Simulation summary

MACE-MPA-0 (machine-learned potential) predicts that TiRu3 (P63/mmc) has an atomic volume of 14 Å^3/atom. DFT-PBEsol gives hexagonal Cs3AgTe (P6_3/m, #176) (-0.5% axial strain in the [0001] direction) an atomic volume of 46 Å^3/atom. DFT-PBEsol gives rhombohedral Mg6SeTe5 (R3, #146) an atomic volume of 32 Å^3/atom. r²SCAN+SOC gives monoclinic SnPbGe3Si3 (Pm, #6) ((001) plane strained biaxially by +2%) a DOS within ~0.2 eV of E_F of 0.044 states/eV per atom. DFT-r2SCAN predicts that monoclinic MgPb2SnS4 (P2/m, #10) (+2.4% axial strain in the [100] direction) has a lowest optical phonon frequency at Γ (imaginary shown as negative) of 25.89 cm⁻¹. SevenNet-l3i5 (machine-learned potential) predicts that Ba4Zr3PbO12 (Im-3m) (-0.8% uniaxial strain along [111]) has an E(ε) − E(0) of 0.597 meV atom⁻¹ and a uniaxial stress σ (positive in tension) of -1.533 GPa. PET-MAD-S 1.6 (machine-learned potential) gives rhombohedral Ta2PtAg3 (R-3m, #166) a formation energy per atom of 0.3 eV per atom. r²SCAN+D3(BJ) gives SrCaBi4O8 (Cm) a calculated E_gap of 3.1 eV. DFT-r2SCAN predicts that monoclinic InGaAs2O8 (C2, #5) has an ε(0) of 6. GAM gives tetragonal Ti2Ag (I4/mmm, #139) (-2% axial strain in the [100] direction) (remark: without LO-TO splitting) a highest optical phonon frequency at Γ of 304 cm⁻¹. BLYP gives tetragonal Mg2CdZnO4 (P4mm, #99) ((001) plane strained biaxially by -4.5%) a calculated E_gap of 0.5 eV. DFT (LDA) gives cubic Pt7Ni (Fm-3m, #225) (remark: doubtful: it includes the strain energy of another functional's geometry) a formation energy per atom of 0.0 eV per atom. DFT-PBEsol gives TlPN2 (Fd-3m) (remark: doubtful) a directional harmonic mean hole mass ⟨1/m_h*⟩⁻¹ of 0.723 m_0. DFT-HSE06 predicts that rhombohedral AlBN2 (R3m, #160) has a calculated E_gap of 4.2 eV. HISS gives tetragonal In2PdNi (P4/mmm, #123) a lowest optical phonon frequency at Γ (imaginary shown as negative) of 68.10 cm⁻¹. DFT-HSE06 predicts that tetragonal Cs3RbMg4Bi4 (I4mm, #107) has a crystal density of 5.127 g/cc, an average distance from each atom to its closest neighbor of 3.288 Å, a lattice parameter a of 7.098 Å, a unit cell dimension c of 18.23 Å, a mean separation ⟨d⟩ between cesium and its 13 closest neighbors of 4.154 Å and a mean separation ⟨d⟩ between rubidium and its 13 closest neighbors of 4.124 Å.